Calculated properties

Compound, Space group, Case, Method, Remark, Result
an isolated pair of neutral Cr and Ni atoms, -, "lowest electronic state found, relative to the separate atoms", scalar-relativistic ωB97M-V, not checked against measurements, pair potential V(r) at r = 0.6 Å 571.7 eV; pair potential V(r) at r = 0.7 Å 313.2 eV; pair potential V(r) at r = 0.8 Å 181.8 eV; pair potential V(r) at r = 0.9 Å 108.4 eV; pair potential V(r) at r = 1 Å 64.45 eV; pair potential V(r) at r = 1.1 Å 38.35 eV
wet-etch reaction in which HF in water breaks the Si-Si bond of silicon modeled as a SiH(SiH3)(OH)-SiH3 cluster, -, "explicit solvation by 3 further H2O, 1 mol dm⁻³ etchant, associative mechanism as an alternative to the lowest route found", ωB97M-V/C-PCM//B3LYP-D4, this method missed its lab check, Gibbs free energy barrier at 25 °C (largest rise from the reactants or any preceding minimum) 100.3 kJ mol⁻¹
amorphous InGaZnO4 of low density (4.75 g/cm³), -, "Zn atom (neighbours O at 1.91, 1.94 and 2.21 Å; H at 1.55 Å; nearest metal Zn at 2.77 Å; 1.55 Å from the defect) at an O vacancy holding one H (charge -1; as H on metal; the missing O was bonded to 2 In and 1 Zn; nearest metals In at 2.1 Å, In at 2.1 Å, Zn at 2.2 Å, Zn at 2.7 Å and Zn at 3.6 Å)", HSE06 on r2SCAN geometries, "such values missed their lab check; a learned potential made the glass; metals trap two of the electrons, and in HSE06 such forms are almost never as stable as charge +1", C_Q(⁶⁷Zn) 37.3 MHz; η (EFG) 0.82
ScNi4As2, P42/mnm, r2SCAN structure, LAK + Boltzmann transport with a constant mean free path, not checked against measurements, "transverse Lorentz-force magnetoresistance Δρ/ρ (mean over three axes, B × MFP = 100 T nm) 3.0 %; transverse Lorentz-force magnetoresistance Δρ/ρ (mean over three axes, B × MFP = 1000 T nm) 55 %; longitudinal orbital MR (three-axis average, field × mean free path = 100 T nm) 1.5 %; longitudinal orbital MR (three-axis average, field × mean free path = 1000 T nm) 19 %"
amorphous SiO2 with 4.1 OH/nm², -, "reaction [CHO2]* + HfCp(NMe2)3 → NMe2* + [CHO2]Hf(C5H5)(NMe2)2 (HfCp(NMe2)3 = (cyclopentadienyl)tris(dimethylamido)hafnium) at a full inhibitor layer of HCOOH (bound by HCOOH + OH* → CHO2* + H2O; 4.1 per nm²), 10 Pa gas pressure, 1.45 nm² cell", transition-state theory on ωB97M-V//r2SCAN+rVV10, not checked against measurements; one patch of a glass that a learned potential made; the slab has a lower form; with estimated vibrations, "log10(r_net / s⁻¹) per site at 150 °C, competing reactions neglected -13.7; log10(r_net / s⁻¹) per site at 250 °C, competing reactions neglected -12.2; log10(r_net / s⁻¹) per site at 350 °C, competing reactions neglected -11.2"
isolated neutral Al–Cu atom pair, -, "classical trajectories on the repulsive branch of the lowest potential curve found, at the stated c.m. energy", scalar-relativistic PBE0, not checked against measurements, diffusion cross-section Q⁽¹⁾ at E = 100 eV 2.84 Å²; diffusion cross-section Q⁽¹⁾ at E = 300 eV 1.72 Å²; diffusion cross-section Q⁽¹⁾ at E = 1000 eV 0.841 Å²; diffusion cross-section Q⁽¹⁾ at E = 3000 eV 0.388 Å²
the aqueous cleavage of the Si-O bond of Si(OSiH3)(OH)F-OSiH3 (a cluster model of SiO2) by HF with H3O⁺, -, "3 further explicit waters, etchant at 1 mol/L, its parts already together, associative path", ωB97M-V/SMD//B3LYP-D4, this method missed its lab check; the change with temperature is unreliable, Gibbs free energy barrier at 80 °C (largest rise from the reactants or any preceding minimum) 64.2 kJ mol⁻¹; per-bond log10 TST rate (rate in s⁻¹) for 1 M preassociated etchant at T = 80 °C 3.4
Ga1 N1, -, "native N interstitial, charge 0, spin 1/2, about Cs symmetry, nucleus: Ga with 4 N at 1.88 to 1.94 Å, 1.88 Å from the atom with the most spin", HSE06, the isotropic part lacks core polarization, gallium-69 hyperfine parameter along the principal axis of weakest coupling -73.9 MHz; intermediate-magnitude principal value of the ⁶⁹Ga hyperfine tensor -75.9 MHz; principal value of A(⁶⁹Ga) with the greatest magnitude -80.5 MHz
HfO2 with an amorphous structure, -, "one He atom, most stable location in one simulation box, center-to-nearest-atom distance in undisturbed glass: 2.14 Å, shortest contact: He···O 2.25 Å", rev-vdW-DF2 on r2SCAN+rVV10 geometries, not checked against measurements; a learned potential made the glass, incorporation energy relative to the isolated gas species (negative if bound) 0.46 eV
gas-phase ligand exchange RhCp(CO)2 + AlH3 → RhH(CO)2 + AlH2Cp, -, -, PBE0-D3(BJ)//ωB97X-D3(BJ), not checked against measurements, reaction enthalpy ΔH_r (298 K) 86.6 kJ mol⁻¹
the reaction Co(iPr-amd)2* → Co(CH3CH(CH2)NC(CH3)NCH(CH3)CH3)(iPr-amd)* + H* on Al/Co-terminated CoAl(110), -, "iPr-amd: N,N'-diisopropylacetamidinate", harmonic transition-state theory on r2SCAN+rVV10//rev-vdW-DF2, "the same calculation in rev-vdW-DF2 missed its lab check on barriers; the energy of spin polarization is rev-vdW-DF2's; may be off by tenths of an eV, from the treatment of spin; may be bound too weakly, as this method favours another spin; may be too high, as its change with spin is borrowed; the slab's lower magnetic state isn't used", log10 of the backward rate constant in site⁻¹ s⁻¹ at 300 °C and unit coverages -0.6
"Si0.5Ge0.5(100), with OH on each dimer's Si and H on its Ge, on alternate sides of the row", -, "reaction O-H* + HfCl4 → O-HfCl3* + HCl (first ligand exchange), 1.22 nm² surface cell", transition-state theory on ωB97M-V//r2SCAN+rVV10, r2SCAN+rVV10 missed its lab check on barriers; one random arrangement of the alloy, "log10 r (r in s⁻¹ per free site), from the gas phase at 1 Torr and 400 °C 4.2; common logarithm of the rate constant in s⁻¹ for the adsorbed reactant to cross the barrier at 100 °C 2.3; common logarithm of the rate constant in s⁻¹ for the adsorbed reactant to cross the barrier at 200 °C 4.5; common logarithm of the rate constant in s⁻¹ for the adsorbed reactant to cross the barrier at 300 °C 5.9; common logarithm of the rate constant in s⁻¹ for the adsorbed reactant to cross the barrier at 400 °C 6.9"
an isolated pair of neutral V and Cs atoms, -, "lowest electronic state found, classical scattering by the repulsive part of the potential, by centre-of-mass energy", scalar-relativistic PBE0, not checked against measurements, diffusion cross-section Q⁽¹⁾ at E = 100 eV 4.76 Å²; diffusion cross-section Q⁽¹⁾ at E = 300 eV 2.90 Å²; diffusion cross-section Q⁽¹⁾ at E = 1000 eV 1.50 Å²; diffusion cross-section Q⁽¹⁾ at E = 3000 eV 0.774 Å²
surface reaction CH3NH2_ads → CH3_ads + NH2_ads at the Co/Si-terminated (100) surface of CoSi, -, -, harmonic transition-state theory on rev-vdW-DF2, "this method missed its lab check on barriers; only an estimate, as no saddle converged", "200 °C forward rate constant, log10(k/s⁻¹) -4.6; 300 °C forward rate constant, log10(k/s⁻¹) -1.6; 400 °C forward rate constant, log10(k/s⁻¹) 0.5; log10 of the backward rate constant in site⁻¹ s⁻¹ at 300 °C and unit coverages -5.3; log10 of the fraction of gas-phase collisions with the surface that lead to reaction at 300 °C -6.5"
B3 Os2, "P6_3/mmc, No. 194", r2SCAN-optimized geometry, LAK, -, ballistic conductance per unit area across the (0001) plane 0.274 ×10¹⁵ S/m²; ballistic conductance per unit area across the (10-10) plane 0.479 ×10¹⁵ S/m²; ballistic conductance per unit area across the (11-20) plane 0.511 ×10¹⁵ S/m²; ballistic conductance per unit area across the (10-11) plane 0.478 ×10¹⁵ S/m²
Mo(110) slab with a p(2×1) array of O adatoms in threefold-coordinated hollows (½ monolayer), -, "surface Mo atom (bonded to H, 2 O and 10 Mo; 1.1 Å below the adsorbate-free surface's top heavy atom) beside adsorbed atomic H, at a coverage of 0.89/nm²", RPBE ΔSCF on r2SCAN+rVV10 geometries, -, binding energy E_b of the molybdenum 3d5/2 level with respect to the Fermi energy after calibration to one experimental line 228.27 eV; Mo 3d5/2 binding energy shift relative to the substrate peak 0.37 eV
"H-transfer step from adsorbed CH2CHCH to the Ni(111) surface, CH2CHCH* → CHCHCH* + H*", -, -, RPBE//rev-vdW-DF2, -, activation barrier relative to the adsorbed reactant 0.51 eV
"Cl⁻ formation from gaseous BCl2(NH3) by electron-induced ion-pair dissociation, leaving BCl(NH3)⁺", -, -, CCSD(T)//ωB97X-D3(BJ), not checked against measurements, thermodynamic threshold (T = 0 K) 7.35 eV
subsurface interstitial Cl under the Si-terminated tetragonal MoSi2(112) surface, -, "1.2 Cl atoms/nm², most stable site 2.15 to 4.3 Å deep", rev-vdW-DF2, "this method missed its lab check on pure metals; metastable, as a structure with a displaced host atom lies over 1 eV lower", solution energy E_sol of Cl relative to HCl(g) − ½ H2(g) (E_sol < 0 exothermic) 7.38 eV; ΔE relative to on-surface Cl 8.90 eV
La-substituted wurtzite Zn0.67Mg0.33O (cation-site fraction 12.5%) with compensating cation vacancies (cation-site fraction 6.25%), -, "zero stress, one Zn23Mg16La6O48 special quasirandom structure (SQS)", HSE06, the same calculation in r2SCAN+rVV10 missed its lab check, ion-clamped dielectric constant perpendicular to c 3.41; optical dielectric constant along the c-axis 3.43
amorphous In-Ga-Zn oxide (In:Ga:Zn = 2:1:1), -, "O atom (bonded to 1 In, 1 Ga and 1 Zn at 1.84 to 2.05 Å), defect-free, quenched sample 3", LAK on r2SCAN geometries, such values missed their lab check; a learned potential made the glass, electric quadrupole coupling constant C_Q of the O-17 nucleus 4.15 MHz
gaseous MoO2Cl(NH2)⁻, -, "doublet, anion of: amidochlorodioxomolybdenum", ωB97X-D3(BJ), a structure keeps a stray imaginary mode, Mo(center)–O(ligand) distance 1.711 Å; Mo-Cl internuclear distance 2.385 Å; Mo-N internuclear distance 1.989 Å; angle Cl-Mo-N 89 degrees; Cl-Mo-O bond angle (min.) 113 degrees; widest Cl–Mo–O angle 114 degrees
perovskite CaTiO3 with 2 Sn for Ti in 8 formula units, -, "one quasi-random cell, stress-free", r2SCAN+rVV10, not checked against measurements, relative energy ΔE referenced to 0.75 perovskite CaTiO3 and 0.25 perovskite CaSnO3 33.5 meV per formula unit
Co(0001) (clean surface), -, "ordered monolayer of the thiol C8H18S (R-SH → RS* + ½ H2, R = octyl)", BEEF-vdW on rev-vdW-DF2 geometries, this kind of calculation missed its lab check, "packing density with the lowest energy per molecule among 3.81, 4.76 and 5.44 3.81 molecules/nm²"